First-principles data

formula, space group, system, functional, remark, result, expt.
PdAuAgSn, R-3m, -, GGA-PBEsol, -, density of states within about 0.2 eV of the Fermi level 0.328 states/eV per atom, -
C15 NbCo2, Fd-3m, +1.5% biaxial strain in the (001) plane, GGA-PBE, -, "density of states within about 0.2 eV of the Fermi level 1.633 states/eV per atom; spin polarisation near the Fermi level -6.78 %; largest spin moment on one atom 0.234 μB; energy relative to the unstrained cell 5.797 meV/atom; mean in-plane stress, positive in tension 5.088 GPa", -
1T-iridium ditelluride, -, "under uniaxial strain of +2.25% in the [11-20] direction, other dimensions fixed", PBE+D3(BJ), -, "density of states within about 0.2 eV of the Fermi level 0.585 states/eV per atom; mean Fermi velocity 5.760 10⁵ m/s; energy relative to the unstrained cell 5.037 meV/atom; uniaxial stress, positive in tension 2.941 GPa", -
Ti3P2S3, P-62m, -, PW91, -, density of states within about 0.2 eV of the Fermi level 0.286 states/eV per atom, -
CaIrO3 (calcium iridate), Cmcm, "(001) biaxial strain, ε = -1%", GGA-PBE, doubtful, density of states within about 0.2 eV of the Fermi level 0.486 states/eV per atom, -
HfRuN2, P-3m1, -, GGA-PBEsol, -, density of states within about 0.2 eV of the Fermi level 0.399 states/eV per atom, -
VFe3N, P4/mmm, -0.5% biaxial strain in the (110) plane, r²SCAN, doubtful, density of states within about 0.2 eV of the Fermi level 0.908 states/eV per atom; spin polarisation near the Fermi level -54.56 %; largest spin moment on one atom 2.761 μB, -
AgTlTe2, I-4m2, -, r²SCAN+rVV10, -, density of states within about 0.2 eV of the Fermi level 0.359 states/eV per atom; mean Fermi velocity 8.538 10⁵ m/s, -
MnZn3, Pm-3m, -, r²SCAN, not the ground state, density of states within about 0.2 eV of the Fermi level 0.473 states/eV per atom; mean Fermi velocity 6.786 10⁵ m/s; spin polarisation near the Fermi level -42.26 %; largest spin moment on one atom 3.477 μB, "MnZn3 (α): ordered moment = 2.5 μB (for Mn, neutron diffraction)"
WSeO6, P4mm, at the lattice parameters of WMoO6, LDA, doubtful, density of states within about 0.2 eV of the Fermi level 0.355 states/eV per atom, -
Ba2PbSnO6, P4/mmm, -0.75% strain applied along the [100] axis, GGA-PBEsol, doubtful, density of states within about 0.2 eV of the Fermi level 0.044 states/eV per atom, -
CaPtCdSn, Amm2, -, GGA-PBEsol, "doubtful: the k-mesh, or the interpolation on it, may be too coarse", density of states within about 0.2 eV of the Fermi level 0.336 states/eV per atom, -
Na2VF6, P-3m1, -, PBE+D3(BJ), "doubtful: the average over energy may be far from the value at the Fermi level itself, and can even change the other way", density of states within about 0.2 eV of the Fermi level 0.654 states/eV per atom, -
TiNbN2, P4/mmm, -1.6% biaxial strain in the (001) plane, GGA-PBEsol, -, "density of states within about 0.2 eV of the Fermi level 0.442 states/eV per atom; mean Fermi velocity 7.973 10⁵ m/s; energy relative to the unstrained cell 12.25 meV/atom; mean in-plane stress, positive in tension -12.66 GPa", -
Sr2NbTiO6, P4/mmm, "(110) biaxial strain, ε = -3%", GGA-PBEsol, "doubtful: the k-mesh, or the interpolation on it, may be too coarse", density of states within about 0.2 eV of the Fermi level 0.182 states/eV per atom, -
Mn6GaSn, P-6m2, -, SCAN, not the ground state, density of states within about 0.2 eV of the Fermi level 0.873 states/eV per atom; spin polarisation near the Fermi level -0.28 %; largest spin moment on one atom 3.173 μB, -
Al2O2Se, I4/mmm, -, GGA-PBE, -, density of states within about 0.2 eV of the Fermi level 0.138 states/eV per atom, -
B2 MgAg, Pm-3m, "+3% biaxial strain in the (001) plane, other dimensions held", TPSS, -, "density of states within about 0.2 eV of the Fermi level 0.288 states/eV per atom; mean Fermi velocity 12.47 10⁵ m/s; energy relative to the unstrained cell 13.66 meV/atom; mean in-plane stress, positive in tension 3.820 GPa", -
Na4MgCu, I422, -, WC, -, density of states within about 0.2 eV of the Fermi level 0.415 states/eV per atom, -
Ni3In2Sb2, C2/m, +1.5% shear deformation between [100] and [010], GGA-PBE, -, density of states within about 0.2 eV of the Fermi level 0.492 states/eV per atom; energy relative to the unstrained cell 0.377 meV/atom; shear stress 0.444 GPa, -
CeRuPO, P4/nmm, at a pressure of 15 GPa, GGA-PBE, "doubtful: the average over energy may be far from the value at the Fermi level itself, and can even change the other way", density of states within about 0.2 eV of the Fermi level 0.673 states/eV per atom, -
CoB (cobalt monoboride), Pnma, -, GGA-PBEsol, doubtful, density of states within about 0.2 eV of the Fermi level 0.172 states/eV per atom, -
PbGaGeH, P3m1, -, GGA-PBEsol, -, density of states within about 0.2 eV of the Fermi level 0.145 states/eV per atom, -
SnPb2Ge3, I-4m2, +1.5% strain applied along the [100] axis, GGA-PBEsol, -, "density of states within about 0.2 eV of the Fermi level 0.138 states/eV per atom; energy relative to the unstrained cell 1.152 meV/atom; uniaxial stress, positive in tension 0.856 GPa", -